formula & symmetry & theory & density of states within about 0.2 eV of the Fermi level [states/eV per atom] \\
\hline
LaPtAlO$_{6}$ & P312, #149 & PBEsol & 0.881 \\
LaPtIn$_{4}$Ga$_{2}$ & P4/mmm, #123 & LAK & 0.251 \\